Calculated properties

| formula | space group | case | functional | remark | result |
|---|---|---|---|---|---|
| α-cristobalite SiO2(101) surface with 4.9 single silanol groups per nm² | - | Sb atom (in C2H6OSSb; bonded to O and S, and to O of the surface) of the adsorbed product of the step O-Sb(OEt)2* + H2S → O-Sb(OEt)(SH)* + EtOH (earlier: Sb(OEt)3 binds at O-H and loses OEt as EtOH), surface concentration Γ = 0.61 nm⁻² | HSE06 ΔSCF on r2SCAN+rVV10 geometries | not checked against measurements; the product may have lower forms; less sure, as electrons probably drifted into a level that the hole pulls down | core-level Sb 3d5/2 binding-energy shift (relative to Sb bonded to 3 O in gaseous Sb(OEt)3) 0.31 eV |
| hexagonal niobium disilicide | P6222 | free-standing [10-10] NW (diameter 0.58 nm), 15-atom Nb5Si10 repeat unit | r2SCAN meta-GGA | - | share of the bulk's bonds lost in the ideal cut (bonds of up to 3.14 Å) 40 %; share of undercoordinated atoms in the ideal cut 100 % |
| cubic scandium trialuminide | Pm-3m | solute Be atoms, rich limits from the elemental reference phases or the onset of spontaneous vacancy formation, neglecting secondary compound phases | r2SCAN meta-GGA | this method missed its lab check | equilibrium activation energy of diffusion by Al vacancies, from its most stable site (Al-rich) 2.68 eV; equilibrium activation energy of diffusion by Al vacancies, from its most stable site (Sc-rich) 2.02 eV |
| ZnSe (space group F-43m) doped with 6.9×10²⁰ cm⁻³ Cl occupying 3.12% of the Se sublattice | - | periodic neutral impurities, r2SCAN lattice of the undoped host, spin-orbit coupling neglected | r2SCAN meta-GGA | the same calculation in HSE06 missed its lab check | rise of the absorption edge (undoped host with as many electrons in rigid bands) 1.286 eV; optical effective mass (undoped host with as many electrons in rigid bands) 0.390 m_e; unscreened plasma energy (undoped host with as many electrons in rigid bands) 1.56 eV |
| O3-adsorbed hydroxylated m-ZrO2 (001) surface, 7.5 bridging OH groups/nm² | - | molecularly adsorbed at 0.93 per nm² | ωB97M-V//r2SCAN+rVV10 | not checked against measurements | adsorption energy (negative if bound) -0.31 eV |
| amorphous indium-zinc oxide (2:1 In:Zn) | - | In atom (with a share of the trapped electrons; neighbours O at 2.07, 2.14 and 2.22 Å; nearest metal Zn at 2.58 Å; 1.84 Å from the defect) at an O vacancy (charge 0; the missing O was bonded to 3 In and 1 Zn; nearest metals Zn at 1.8 Å, In at 1.8 Å, In at 2.5 Å, In at 2.7 Å and Zn at 3.8 Å) | r2SCAN meta-GGA | not checked against measurements; a learned potential made the glass; with the core hole its sign may differ | initial-state In 1s binding-energy shift (relative to its element's mean in the defect-free film) -0.01 eV; initial-state In 1s binding-energy shift (relative to the same atom without the defect) 0.09 eV |
| gas-phase dissociative ionization e⁻ + Al(OH)(Me-amd)2 → Al(OH)(Me-amd)⁺ + Me-amd + 2 e⁻ | - | Me-amd: N,N'-dimethylacetamidinato | B2GP-PLYP-D3(BJ)//ωB97X-D3(BJ) | not checked against measurements | thermochemical threshold energy at 0 K 9.96 eV |
| the aqueous cleavage of the Ga-As bond of Ga(OH)2(H2O)-AsH2 (a cluster model of GaAs) by HF | - | 2 further explicit waters, etchant at 1 mol/L, a path on which the metal first binds the new group | ωB97M-V/C-PCM//B3LYP-D4 | this method missed its lab check; the metal has fewer neighbors than in many solids, so may react far more easily than its film; the metal may hold too few waters; ωB97M-V's barriers on metals are below measured ones | Gibbs energy barrier at 25 °C (largest rise from the reactants or any minimum reached first) 89.2 kJ/mol; log10 of the Eyring rate per bond in s⁻¹ (25 °C, 1 mol/L of etchant) -2.8 |